wurtzite ZnS [P63mc], +2.25% biaxial strain in the (0001) plane, other dimensions held
functional: DFT-PBEsol
mean nearest-neighbor separation: 2.345 Å
shortest bond length from Zn to its first coordination sphere: 2.345 Å
longest center-to-vertex distance in the Zn coordination polyhedron: 2.355 Å

InAlN2 [R3m], +1% biaxial strain in the (0001) plane, other dimensions held
functional: PET-MAD-S 1.6 (machine-learned potential)
strain energy per atom: 3.165 meV/atom
average in-plane stress (tensile positive): 3.843 GPa